Calculated properties

A C atom (bonded to 3 H and N; one of 4 alike) of intact adsorbed Hf(NEtMe)4 on adsorbate-free Ru (0001) facet (coverage = 0.63/nm2) was studied in r2SCAN on r2SCAN+rVV10 geometries, where its atoms-in-molecules (AIM) charge on C in the ground state equals 0.32 e, its Bader charge of C with the core hole (hole charge included) equals -0.80 e, its Bader electron gain ΔN of the adsorbate in response to core ionization (overestimates the transferred charge) equals 0.56 and its highest minus lowest initial-state C 1s core-level shift (CLS) among like atoms equals 0.38 eV.